Calculations on Hf₂RhAu₃ (space group P4mm, no. 99) with LDA yield a N(E) within ~0.2 eV of E_F of 0.456 states/eV per atom.

With r2SCAN+SOC, we obtain for SnPb3C2Ge2 (space group Pmm2) (+0.8% biaxial strain in the (001) plane) a N(E) within ~0.2 eV of E_F of 0.238 states/eV per atom, a strain energy E_s of 0.910 meV per atom and an average in-plane normal stress (+ tensile, − compressive) of 0.705 GPa.

Calculations on SnAs (space group P6₃/mmc, no. 194) with r2SCAN yield a N(E) within ~0.2 eV of E_F of 0.199 states/eV per atom and a mean carrier speed at the Fermi energy of 6.865 10⁵ m/s.

Calculations on TaNb₃Ni₂ (space group Amm2, no. 38) (-1.6% biaxial strain in the (100) plane) with r2SCAN yield a N(E) within ~0.2 eV of E_F of 0.800 states/eV per atom, a strain energy E_s of 4.057 meV per atom and an average in-plane normal stress (+ tensile, − compressive) of -2.306 GPa.